When a neutral Se vacancy (site 3 of 5) in TaSn2SSe5 (space group Cm) (27-atom cell) is calculated with rVV10, the D(E) averaged from about 0.4 eV below to about 0.4 eV above E_F is 0.332 states/eV per atom.

We ran PBEsol on AtBaBiSr (space group R3m, #160) and found that its cell volume per atom is 43.4 A^3/atom.